DFT results

orthorhombic Ca₃MgTe₄ (Cmmm); r2SCAN+rVV10; G-modulus: 28 GPa; Young's modulus E: 69 GPa
paolovite (Pd₂Sn), (013)-oriented surface; r2SCAN; surface energy per unit area: 1.11 J/m²
(100) orthorhombic MgZn₂S₃ surface (Cmc2₁); r2SCAN; IP: 6.77 eV
rhombohedral ZnIn₂GeO₆ (R3); r2SCAN, of the electrons alone, at long wavelengths; refractive index: 2.076; birefringence magnitude: 0.054